r2SCAN ΔSCF on r2SCAN+rVV10 geometries predicts that a surface O atom (bonded to Si, and to Hf of the adsorbate; 0.4 Å below the adsorbate-free surface's top heavy atom) beside the adsorbed product of the step O-Hf(NEt2)3* → O-Hf(NEt2)(NEtCHMe)* + HNEt2 (earlier: Hf(NEt2)4 binds at O-H and loses NEt2 as HNEt2) on α-cristobalite SiO2 (101) with silanol number α_OH = 4.9 nm⁻² (single silanols) (areal coverage of 0.61 per square nanometer) (remark: its lab check passed, but had no case like this; the product may have lower forms) has an O 1s BE (vs. E_vac of the adsorbate-free surface, one-point calibration to experiment) of 536.22 eV, an O 1s core-level shift with respect to the substrate line of -1.75 eV, an O 1s XPS shift due to initial-state effects, measured from the substrate's own peak of -1.09 eV and an O 1s XPS shift due to final-state effects, measured from the substrate's own peak of -0.66 eV.

PBEsol ΔSCF on r2SCAN+rVV10 geometries predicts that a surface O atom (bonded to Hf, and to Hf of the adsorbate; level with the adsorbate-free surface's top heavy atom) beside the adsorbed product of the step O-H* + HfCl4 → O-HfCl3* + HCl on amorphous HfO2 with 6.7 OH groups/nm² (areal coverage of 0.84 per square nanometer) (remark: its lab check passed, but had no case like this; one small patch, and a learned potential made the glass; the product may have lower forms) has an O 1s BE (vs. E_vac of the adsorbate-free surface, one-point calibration to experiment) of 534.80 eV and an O 1s core-level shift with respect to the substrate line of 0.29 eV.

r2SCAN ΔSCF on r2SCAN+rVV10 geometries predicts that a surface O atom (bonded to H and 2 Al, and to Al of the adsorbate; donating 2 H bonds to O; 0.1 Å above the adsorbate-free surface's top heavy atom) beside intact adsorbed AlMe2Cl on (0001)-oriented α-Al2O3 with its surface hydroxylated to 15.3 bridging OH per nm² (areal coverage of 0.73 per square nanometer) (remark: its lab check passed, but had no case like this) has an O 1s BE (vs. E_vac of the adsorbate-free surface, one-point calibration to experiment) of 536.47 eV, an O 1s core-level shift with respect to the substrate line of 2.23 eV, an O 1s XPS shift due to initial-state effects, measured from the substrate's own peak of 1.74 eV and an O 1s XPS shift due to final-state effects, measured from the substrate's own peak of 0.49 eV.